DFT results

polar Pca2₁ ZrO2 with cation-site fractions of 3.12% Gd and 3.12% Ta, all stresses relaxed to zero, one SQS model Zr30GdTaO64, homogeneous (not domain-wall) switching with polar and spacer layers swapped
functional: DFT-r2SCAN
remark: not checked against measurements
relative energy of the reversed state (initial state = 0, dopants not redistributed): 0.2 meV per formula unit
c-axis spontaneous polarization, half the polarization change on switching: 51.1 μC/cm²

polar Pca2₁ ZrO2 with cation-site fractions of 6.25% Lu and 6.25% Ta, all stresses relaxed to zero, one SQS model Zr28Lu2Ta2O64, homogeneous (not domain-wall) switching with polar and spacer layers swapped
functional: r²SCAN+rVV10
remark: not checked against measurements
relative energy of the reversed state (initial state = 0, dopants not redistributed): -1.3 meV per formula unit
c-axis spontaneous polarization, half the polarization change on switching: 53.6 μC/cm²

polar orthorhombic (Pca21) HfO2 with Zr on 50% of the cation sites, with the dopants filling adjacent cation planes in turn, normal to the polar phase's b axis, stress-free, Hf16Zr16O64 cell, uniform polarization reversal with the polar and spacer layers swapping roles
functional: DFT-r2SCAN
remark: not checked against measurements
relative energy of the reversed state (initial state = 0, dopants not redistributed): 0.9 meV per formula unit
c-axis spontaneous polarization, half the polarization change on switching: 52.0 μC/cm²

orthorhombic Pca2_1 Hf0.5Zr0.5O2 with Y and Sc on 6.25% and 6.25% of the cation sites and compensating V_O on 3.12% of the O sites, fully relaxed, one Hf14Zr14Y2Sc2O62 SQS, uniform switching through the tetragonal P4_2/nmc structure
functional: r²SCAN+rVV10
remark: not checked against measurements; the polar phase is strongly distorted
relative energy of the reversed state (initial state = 0, dopants not redistributed): 15.4 meV per formula unit
c-axis spontaneous polarization, half the polarization change on switching: 36.3 μC/cm²

orthorhombic Pca2_1 Hf0.5Zr0.5O2:Sc (6.25% of cation sites) with compensating vacancies on 1.56% and additional uncompensated vacancies on 3.12% of the O sites, all stresses relaxed to zero, one SQS model Hf15Zr15Sc2O61, homogeneous (not domain-wall) switching with polar and spacer layers swapped
functional: DFT (LDA)
remark: not checked against measurements
relative energy of the reversed state (initial state = 0, dopants not redistributed): 19.2 meV per formula unit
c-axis spontaneous polarization, half the polarization change on switching: 55.5 μC/cm²

polar orthorhombic (Pca21) ZrO2 with Y on 3.12% of the cation sites and Ta on 3.12% of the cation sites, stress-free, one quasi-random Zr30YTaO64 cell, uniform polarization reversal with the polar and spacer layers swapping roles
functional: DFT (LDA)
remark: not checked against measurements
relative energy of the reversed state (initial state = 0, dopants not redistributed): -0.1 meV per formula unit
c-axis spontaneous polarization, half the polarization change on switching: 56.1 μC/cm²

polar orthorhombic (Pca21) Hf0.5Zr0.5O2 with Ce on 12.5% of the cation sites, stress-free, one quasi-random Hf14Zr14Ce4O64 cell, uniform polarization reversal through the tetragonal structure
functional: DFT (LDA)
remark: not checked against measurements
relative energy of the reversed state (initial state = 0, dopants not redistributed): 3.6 meV per formula unit
c-axis spontaneous polarization, half the polarization change on switching: 50.1 μC/cm²

polar Pca2₁ HfO2 with cation-site fractions of 6.25% La and 3.12% W, all stresses relaxed to zero, one SQS model Hf29La2WO64, homogeneous (not domain-wall) switching with polar and spacer layers swapped
functional: DFT-r2SCAN
remark: not checked against measurements
relative energy of the reversed state (initial state = 0, dopants not redistributed): 3.4 meV per formula unit
c-axis spontaneous polarization, half the polarization change on switching: 49.8 μC/cm²

oxygen-deficient ferroelectric o-phase Hf0.75Zr0.25O2 (Pca2_1), uncompensated, O-site vacancy fraction 3.12%, all stresses relaxed to zero, one SQS model Hf24Zr8O62, homogeneous (not domain-wall) switching with polar and spacer layers swapped
functional: r²SCAN+rVV10
remark: not checked against measurements; an electronic state is unsure; a structure wasn't relaxed in its final electronic state
relative energy of the reversed state (initial state = 0, dopants not redistributed): 16.1 meV per formula unit

polar orthorhombic (Pca21) ZrO2 with uncompensated vacancies on 3.12% of the O sites, stress-free, Zr32O62 cell, uniform polarization reversal with the polar and spacer layers swapping roles
functional: DFT-PBEsol
remark: not checked against measurements; an electronic state is unsure
relative energy of the reversed state (initial state = 0, dopants not redistributed): 12.7 meV per formula unit
c-axis spontaneous polarization, half the polarization change on switching: 55.9 μC/cm²

wurtzite AlN with Sc on 41.7% of the cation sites, stress-free, one quasi-random Al28Sc20N48 cell, uniform polarization reversal through the layered hexagonal structure
functional: DFT-PBEsol
remark: not checked against measurements
relative energy of the reversed state (initial state = 0, dopants not redistributed): -2.2 meV per formula unit

polar Pca2₁ HfO2 with cation-site Nb and anion-site N fractions of 3.12% and 1.56% respectively, all stresses relaxed to zero, one SQS model Hf31NbO63N, homogeneous (not domain-wall) switching with polar and spacer layers swapped
functional: DFT-r2SCAN
remark: not checked against measurements
relative energy of the reversed state (initial state = 0, dopants not redistributed): 0.6 meV per formula unit
c-axis spontaneous polarization, half the polarization change on switching: 52.5 μC/cm²

polar orthorhombic (Pca21) ZrO2 with Sc on 6.25% of the cation sites and Nb on 6.25% of the cation sites, stress-free, one quasi-random Zr28Sc2Nb2O64 cell, uniform polarization reversal with the polar and spacer layers swapping roles
functional: DFT-r2SCAN
remark: not checked against measurements
relative energy of the reversed state (initial state = 0, dopants not redistributed): 1.4 meV per formula unit
c-axis spontaneous polarization, half the polarization change on switching: 51.8 μC/cm²

polar Pca2₁ ZrO2 with cation-site fractions of 6.25% Lu and 6.25% Nb, all stresses relaxed to zero, one SQS model Zr28Lu2Nb2O64, homogeneous (not domain-wall) switching with polar and spacer layers swapped
functional: DFT-PBEsol
remark: not checked against measurements
relative energy of the reversed state (initial state = 0, dopants not redistributed): -1.0 meV per formula unit
c-axis spontaneous polarization, half the polarization change on switching: 54.5 μC/cm²

wurtzite AlN alloyed with Mg and Ti at 25% and 25% of the cation sites, respectively, fully relaxed, one Al24Mg12Ti12N48 SQS, uniform switching through the layered hexagonal (P6_3/mmc) structure
functional: DFT-r2SCAN
remark: not checked against measurements
relative energy of the reversed state (initial state = 0, dopants not redistributed): 10.6 meV per formula unit
c-axis spontaneous polarization, half the polarization change on switching: 115.4 μC/cm²

polar Pca2₁ phase of HfO2 with 6.25 cat.% Y and compensating vacancies on 1.56% of O sites, the Y filling adjacent cation planes perpendicular to b in turn, uniform switching with interconversion of polar and spacer layers, Hf30Y2O63 supercell, no external stress
functional: DFT (LDA)
remark: not checked against measurements
relative energy of the reversed state (initial state = 0, dopants not redistributed): 10.4 meV per formula unit
c-axis spontaneous polarization, half the polarization change on switching: 52.1 μC/cm²